DFT results

bare TiN(100) versus amorphous SiO2 with 4.1 OH per nm², initial uptake of bis(cyclopentadienyl)dihydridomolybdenum after the inhibitor butanethiol (100 Pa; a full layer wherever it stays), precursor at 10 Pa | transition-state theory on rev-vdW-DF2//r2SCAN+rVV10 (no better than guessing on published processes) (remark: this method missed its lab check on sticking probabilities; first steps on ideal surfaces, not a film's selectivity; one patch of a glass that a learned potential made; the limits are for a further step that takes 1 s or no time; the slab has a lower form; this approach missed its lab check on selectivity; uptake on SiO2 may be too high; uptake on TiN(100) is rough) | lower bound on log₁₀(r_TiN(100)/r_SiO<sub>2</sub>) at 150 °C -92.5 | lower bound on log₁₀(r_TiN(100)/r_SiO<sub>2</sub>) at 250 °C -74.9 | lower bound on log₁₀(r_TiN(100)/r_SiO<sub>2</sub>) at 350 °C -60.9 | log10 of the TiN(100)/SiO<sub>2</sub> uptake rate ratio, upper limit, at 150 °C -49.4 | log10 of the TiN(100)/SiO<sub>2</sub> uptake rate ratio, upper limit, at 250 °C -40.0 | log10 of the TiN(100)/SiO<sub>2</sub> uptake rate ratio, upper limit, at 350 °C -33.7